tetragonal Ag3CuIn4Te8 (0 0 1) surface in P-4, top layer a half layer of Te, then AgIn, 2 Te, AgIn, 2 Te and CuIn, from the bulk band edges
functional: DFT-HSE06
ionization potential: 4.81 eV

ZrAuIn in F-43m, (311) surface, ending in In over Zr
functional: DFT-r2SCAN
E_vac − E_F: 3.94 eV

cubic Y2O3 in Ia-3, Si-H pair (Si_Y–H_i)
functional: DFT-r2SCAN
remark: Si_Y–H_i(-2) has rearranged away from the named sites
metastable transition level ε(1-/2-) measured from the VBM: 3.87 eV

alpha-Mg2C3, H interstitial defect (H_i)
functional: r2SCAN with HSE06 band edges
transition level ε(1+/0) measured from the VBM: 1.44 eV
transition level ε(1+/0) measured down from the CBM: 0.99 eV

bixbyite In2O3, Sn-vacancy pair (Sn_In–V_In)
functional: DFT-r2SCAN
remark: the host may rearrange around Sn_In–v_In(+1)
metastable transition level ε(1+/0) measured from the VBM: 1.08 eV

Heusler Ni2HfAl in Fm-3m, (100) surface, ending in HfAl over 2 Ni
functional: DFT-r2SCAN
E_vac − E_F: 3.96 eV

rhombohedral AgTi2(PO4)3 (11-20) surface in R-3c, top layer 4 O, then P and 2 P, from the bulk band edges
functional: DFT-HSE06
ionization potential: 10.02 eV

tetragonal ordered ZnGe0.5Si0.5P2 in I-4, Si-on-Ge antisite defect (Si_Ge), under the most favorable growth conditions for the defect
functional: r2SCAN with HSE06 band edges
ΔE_f(q = 0) with the Fermi energy at the VBM: 0.00 eV